Calculated properties

1. rutile SnO2, Al_Sn-Sb_Sn, charge +1, spin 1/2, about C1 symmetry, nucleus: Sn with 6 O at 2.06 to 2.11 Å, 3.67 Å from the atom with the most spin: HSE06 hybrid DFT (remark: the isotropic part lacks core polarization) Fermi contact term of the ¹¹⁹Sn hyperfine interaction 18.1 MHz, ¹¹⁹Sn dipolar hyperfine coupling T (A∥ = a_iso + 2T) -0.45 MHz